Simulation summary

Crystal	Case	Theory	Remark	Result
V substituting for Si at the SiO2/4H-SiC(0001) interface	1.74 × 10¹⁴ atoms per square centimeter	HSE06	energies inside the oxide are probably several eV too high; an idealized interface; this method failed its lab check	substitutional site energy on the Si site in the interior of 4H-SiC, relative to the main interface site 0.84 eV; ΔE for Si-site substitution in atomic layer 1 of 4H-SiC, referenced to the main interface site 0.00 eV; energy for Si-site substitution in the SiO2 interior with respect to the main interfacial site 0.69 eV
cubic SrZrO3(110) on SiS2(010)	-	r²SCAN+rVV10 with HSE06 band edges	-	valence band lineup (SrZrO3 measured from SiS2) 0.19 eV; conduction band lineup (SrZrO3 measured from SiS2) 1.16 eV
TaAl3 on ZnS(110)	-	r²SCAN	-	areal energy density of the interface 1.02 J/m²
a-Sr0.6Ta0.4O1.6 deposited on 1L MoS2	-	r²SCAN	a learned potential made the glass; this method failed its lab check	mass density of the insulator 5.596 g cm⁻³; ε∞ of the gate dielectric 3.178
Fd-3m LuIr2(111) on Pnnm InS(010)	-	r²SCAN+rVV10	-	shortest nearest-neighbor distance across the interface 2.43 angstrom; interface dipole (ID) -1.80 eV
ZnSnP2(100) on Ga2AsP(001) [zincblende (100)], coincidence cell 4	-	HSE06	not checked against measurements	valence band lineup (ZnSnP2 measured from Ga2AsP) -0.14 eV; conduction band lineup (ZnSnP2 measured from Ga2AsP) -0.18 eV
ZnSnP2(110) on CuAlSe2(110)	-	r²SCAN+rVV10 with dielectric-dependent hybrid r²SCAN band edges	not checked against measurements	valence band lineup (ZnSnP2 measured from CuAlSe2) 0.36 eV; conduction band lineup (ZnSnP2 measured from CuAlSe2) -0.42 eV
VIr3 contact on BeTe(001)	-	r²SCAN	-	areal energy density of the interface 1.45 J/m²
Tl(0001) on Si3N4(10−10) (β-silicon nitride structure)	-	r²SCAN+rVV10	-	separation between the metal and substrate slabs 2.15 angstrom
CoSn2 contact on c-BN(110)	-	r²SCAN	-	areal energy density of the interface 3.43 J/m²
Sc2O3(110) on In2O3(110)	-	r²SCAN+rVV10 with HSE06 band edges	-	valence band lineup (Sc2O3 measured from In2O3) -0.22 eV; conduction band lineup (Sc2O3 measured from In2O3) 2.87 eV
a-SiO2 covered by Zn3Os	-	r²SCAN	a learned potential made the glass	effective workfunction Φ_eff 3.849 eV; vacuum work function of the separated metal slab 4.064 eV; unrelaxed work of separation 0.429 J/m²